DFT results

We ran r²SCAN on monoclinic TlMn2Se4(112) [P2/m] and found that its work function is 4.9 eV.

We ran r²SCAN on trigonal Sc2MgZn3(10-13) [P-3m1] and found that its work function is 3.7 eV.

When monoclinic Ba5YO6(131) [C2/m] is calculated with r²SCAN+rVV10, the work function is 2.7 eV.

When trigonal ScCu3Al2(0001) [P-3m1] is calculated with r²SCAN, the work function is 4.1 eV.